First-principles data

r2SCAN predicts that Sb5O6(PO4) (#19) has a calculated direct band gap with SOC of 3.60 eV.
r2SCAN predicts that PdPtGe4 (#30) has a Pd 4d projected DOS at the Fermi level (states/eV per Pd atom) of 0.12, a Pt 5d projected DOS at the Fermi level (states/eV per Pt atom) of 0.14, a Ge 4s projected DOS at the Fermi level (states/eV per Ge atom) of 0.039 and a Ge 4p projected DOS at the Fermi level (states/eV per Ge atom) of 0.25.
r²SCAN+U+rVV10 predicts that KCuVBr5 (C2/c) has a hole effective mass along the b axis of 1.2 m_e, a mh at 17° to the (001) plane normal of 1.6 m_e and a hole eff. mass (17° from a) of 1.9 m_e.
r2SCAN predicts that Ho3Pd4Ge4 (#71) has a perceptual lightness L* of 73, a CIE 1976 a* coordinate of 1, a CIE b* of 0.00 and a metric chroma C*ab of 1.